Within mBEEF, MoW3Os2Te8 (P1) (remark: doubtful: it includes the strain energy of another functional's geometry) is found to have a formation energy of -0.16 eV/atom.
monoclinic Nb₃WMo₂ (Cm) was studied in r2SCAN, where its formation energy equals -0.10 eV/atom.
W4Se5Te3 (P3m1) was studied in MACE-MPA-0+D3(BJ) (machine-learned potential), where its formation energy equals -0.38 eV/atom.
monoclinic HfNb₂Te₆ (C2/m) was studied in PET-OMat-S (machine-learned potential) (remark: doubtful: it includes the strain energy of another functional's geometry), where its formation energy equals -0.55 eV/atom.